Q: What does r2SCAN give for Mg7PbSe6Te2 in Amm2 (-1.2% uniaxial strain along [001])?
A: The calculated band gap is 2.1 eV.

Task: estimate the PBEsol result for Cd3In in Pm-3m.
Answer: density of states within about 0.2 eV of the Fermi level 0.333 states/eV per atom and mean Fermi velocity 14.70 10⁵ m/s

Task: estimate the PBE result for rock-salt vanadium monohydride.
Answer: density of states within about 0.2 eV of the Fermi level 0.781 states/eV per atom and mean Fermi velocity 3.052 10⁵ m/s

Q: What does LAK give for O<sub>6</sub>RuSnSr<sub>2</sub> in P4/mcc, tetragonal (remark: doubtful: it includes the strain energy of another functional's geometry)?
A: The formation energy is -2.3 eV per atom.